Simulation summary

Task: estimate the HSE06 on r2SCAN geometries result for a metal with a share of the trapped electrons at interstitial H (charge -1; with two electrons trapped on metals) in low-density a-InGaZnO4 (ρ = 4.75 g/cm³) (remark: such values missed their lab check; a learned potential made the glass; some sites may ionize in a larger cell; most sites include a lasting rearrangement of the glass; most sites are probably less stable than at charge +1).
Answer: average magnitude of C_Q(⁷¹Ga) over 5 such Ga sites 22.0 MHz, lowest gallium-71 quadrupolar coupling magnitude C_Q across 5 sites where the atom is gallium 18.4 MHz, greatest absolute value of e²qQ/h (C_Q) for ⁷¹Ga among 5 such sites occupied by gallium 25.8 MHz and standard deviation (1σ) of the magnitude of the ⁷¹Ga quadrupolar coupling constant C_Q over 5 sites where that atom is Ga 3.2 MHz

Task: estimate the LAK on r2SCAN geometries result for a metal with a share of the trapped electrons at an O vacancy (charge 0) in amorphous indium gallium zinc oxide with an atomic ratio of In:Ga:Zn = 1:4:1 (remark: such values missed their lab check; a learned potential made the glass; some sites include a lasting rearrangement of the glass).
Answer: average magnitude of C_Q(⁷¹Ga) over 13 such Ga sites 19.6 MHz, lowest gallium-71 quadrupolar coupling magnitude C_Q across 13 sites where the atom is gallium 9.6 MHz, greatest absolute value of e²qQ/h (C_Q) for ⁷¹Ga among 13 such sites occupied by gallium 32.8 MHz, standard deviation (1σ) of the magnitude of the ⁷¹Ga quadrupolar coupling constant C_Q over 13 sites where that atom is Ga 7.6 MHz, size of the quadrupole coupling C_Q of ⁷¹Ga (mean over the 9 sites where it's bonded to 3 O) 22.0 MHz and size of the quadrupole coupling C_Q of ⁷¹Ga (mean over the 4 sites where it's bonded to 4 O) 14.2 MHz

Task: estimate the DFT (r2SCAN) result for a metal with a share of the trapped electrons at an O vacancy (charge 0) in amorphous Ga2O3 (remark: such values missed their lab check; a learned potential made the glass; some sites include a lasting rearrangement of the glass).
Answer: average magnitude of C_Q(⁷¹Ga) over 33 such Ga sites 22.7 MHz, lowest gallium-71 quadrupolar coupling magnitude C_Q across 33 sites where the atom is gallium 11.4 MHz, greatest absolute value of e²qQ/h (C_Q) for ⁷¹Ga among 33 such sites occupied by gallium 33.5 MHz, standard deviation (1σ) of the magnitude of the ⁷¹Ga quadrupolar coupling constant C_Q over 33 sites where that atom is Ga 5.9 MHz, size of the quadrupole coupling C_Q of ⁷¹Ga (mean over the 22 sites where it's bonded to 3 O) 24.4 MHz and size of the quadrupole coupling C_Q of ⁷¹Ga (mean over the 10 sites where it's bonded to 4 O) 20.1 MHz